First-principles data

At the DFT-r2SCAN level, a substitutional Ga impurity at the B site (Ga_B) (site 1 of 3) in omega-tungsten diboride (3.12% Ga substitution) shows an average DOS within approximately ±0.4 eV of the Fermi level of 0.261 states/eV per atom. At the BEEF-vdW level, Sr5MgZn2 intermetallic (#69) shows an average DOS within approximately ±0.4 eV of the Fermi level of 1.133 states/eV per atom. According to DFT-HSE06, Pd2F5 (palladium fluoride) (#2) (remark: doubtful: the result may owe much to the strain of another method's geometry) has an average DOS within approximately ±0.4 eV of the Fermi level of 0.243 states/eV per atom. At the HISS level, HfTi4S4Se6 (P3m1) shows an average DOS within approximately ±0.4 eV of the Fermi level of 0.084 states/eV per atom. At the DFT-HSE06 level, a substitutional Mo impurity at the Si site (Mo_Si) (12-fold site) in C49-titanium disilicide (25% Mo substitution) shows an average DOS within approximately ±0.4 eV of the Fermi level of 0.361 states/eV per atom. According to DFT-r2SCAN, a substitutional Na impurity at the Ir site (Na_Ir) in Ca5Ir3O12 (calcium iridium oxide) (#189) (sublattice concentration 1/6) has an average DOS within approximately ±0.4 eV of the Fermi level of 0.550 states/eV per atom. At the DFT-r2SCAN level, Ti2Ir2SiGe (#31) shows an average DOS within approximately ±0.4 eV of the Fermi level of 0.627 states/eV per atom and a ΔE_mix vs. Pnma TiIrSi and Pnma TiIrGe of 2.099 meV atom⁻¹. According to DFT-HSE06, neutral Al on the Sb site (Al_Sb) in Y6AlSb2 (yttrium aluminum antimonide) (#189) (27-site supercell) has an average DOS within approximately ±0.4 eV of the Fermi level of 0.934 states/eV per atom. At the DFT-PBEsol level, a substitutional Bi impurity at the Sn site (Bi_Sn) in Cu2Sn intermetallic (#129) (sublattice concentration 1/8) shows an average DOS within approximately ±0.4 eV of the Fermi level of 0.316 states/eV per atom. According to DFT-r2SCAN, Ir substituting for Y in AlB2-type YB2 (P6/mmm) (1 in 8) has an average DOS within approximately ±0.4 eV of the Fermi level of 0.203 states/eV per atom. At the DFT-r2SCAN level, MnFe4Co3 intermetallic (#166) shows an average DOS within approximately ±0.4 eV of the Fermi level of 0.459 states/eV per atom, a spin polarization near E_F of -28.32 % and a largest single-site spin moment (m_max) of 3.217 μ_B. According to DFT-PBEsol, a substitutional Hf impurity at the Nb site (Hf_Nb) in TaNbMoP3 (tantalum niobium molybdenum phosphide) (#38) (sublattice concentration 1/5) has an average DOS within approximately ±0.4 eV of the Fermi level of 0.280 states/eV per atom. According to r2SCAN+SOC, a substitutional Hf impurity at the Sc site (Hf_Sc) in ScAu2AgGa2 intermetallic (#164) (sublattice concentration 1/6) has an average DOS within approximately ±0.4 eV of the Fermi level of 0.422 states/eV per atom. According to DFT-PBEsol, a substitutional Hf impurity at the Au site (Hf_Au) in Au3Cu intermetallic (#221) (sublattice concentration 1/24) has an average DOS within approximately ±0.4 eV of the Fermi level of 0.350 states/eV per atom. At the r2SCAN+rVV10 level, a neutral vacant Cr site (Va_Cr) in Ti2Cr2CN3 (#166) (32-site supercell) shows an average DOS within approximately ±0.4 eV of the Fermi level of 0.408 states/eV per atom, a spin polarization near E_F of 26.51 %, a cell spin magnetic moment of 14.82 μ_B and a largest single-site spin moment (m_max) of 2.284 μ_B. According to DFT-HSE06, Ca2Ir2GeSi (#99) has an average DOS within approximately ±0.4 eV of the Fermi level of 0.388 states/eV per atom. According to DFT-PBEsol, a neutral Te vacancy (site 1 of 3) in Sn4BiTe5 (R-3m) (30-atom cell) (remark: doubtful: it relaxed to a cell whose proportions differ from the given one's by over 8%) has an average DOS within approximately ±0.4 eV of the Fermi level of 0.324 states/eV per atom. According to DFT-PBEsol, AuGeAs2 (#122) has an average DOS within approximately ±0.4 eV of the Fermi level of 0.411 states/eV per atom. At the DFT-r2SCAN level, Zn substituting for Al in NiCuAl2 (Fm-3m) (1 in 16) shows an average DOS within approximately ±0.4 eV of the Fermi level of 0.240 states/eV per atom. At the DFT-HSE06 level, LaAu5 intermetallic (#191) shows an average DOS within approximately ±0.4 eV of the Fermi level of 0.434 states/eV per atom. At the HISS level, a neutral Hf-on-Zr antisite (site 4 of 5) in HfZr5NbN7 (R3m) (42-atom cell) shows an average DOS within approximately ±0.4 eV of the Fermi level of 0.273 states/eV per atom. According to BEEF-vdW, a substitutional Cl impurity at the O site (Cl_O) in Zr5Pb3O (zirconium lead oxide) (#193) (sublattice concentration 1/4) has an average DOS within approximately ±0.4 eV of the Fermi level of 0.552 states/eV per atom. According to r2SCAN+D3(BJ)-ATM, a substitutional Ga impurity at the Nb site (Ga_Nb) in A15 Nb3Te (sublattice concentration 1/24) has an average DOS within approximately ±0.4 eV of the Fermi level of 0.540 states/eV per atom. At the SOGGA11 level, Ga5AlN3As3 (#156) shows an average DOS within approximately ±0.4 eV of the Fermi level of 0.137 states/eV per atom. At the DFT-HSE06 level, Mn6SiGeC2 (I-42m) (remark: doubtful) shows an average DOS within approximately ±0.4 eV of the Fermi level of 0.325 states/eV per atom, a spin polarization near E_F of -41.82 %, a largest single-site spin moment (m_max) of 3.805 μ_B and a ΔE_mix vs. I4/mcm Mn3GeC and I4/mcm Mn3SiC of -72.16 meV atom⁻¹. According to r2SCAN-L, a neutral vacant Ta site (Va_Ta) in TaWSi4 (tantalum tungsten silicide) (#12) (36-site supercell) has an average DOS within approximately ±0.4 eV of the Fermi level of 0.297 states/eV per atom. According to N12, a neutral La vacancy (site 1 of 2) in La3YSb4 (Cmmm) (32-atom cell) has an average DOS within approximately ±0.4 eV of the Fermi level of 0.512 states/eV per atom. According to r2SCAN+D3(BJ)-ATM, I substituting for Te (site 2 of 4) in HfTiSe2Te2 (P3m1) (1 in 12) has an average DOS within approximately ±0.4 eV of the Fermi level of 0.422 states/eV per atom. At the HSE12 level, HfPd6Zn5 intermetallic (#65) shows an average DOS within approximately ±0.4 eV of the Fermi level of 0.224 states/eV per atom. At the r2SCAN+SOC level, a substitutional Ge impurity at the Al site (Ge_Al) (next to 6 Al and 8 Ni) in PtNi2CuAl4 intermetallic (#99) (sublattice concentration 1/16) shows an average DOS within approximately ±0.4 eV of the Fermi level of 0.327 states/eV per atom. At the DFT-HSE06 level, 1T-niobium(IV) sulfide (#164) shows an average DOS within approximately ±0.4 eV of the Fermi level of 0.454 states/eV per atom. According to DFT-PBEsol, a neutral vacant Ge site (Va_Ge) in La2InGe (lanthanum indium germanide) (#38) (28-site supercell) has an average DOS within approximately ±0.4 eV of the Fermi level of 1.028 states/eV per atom.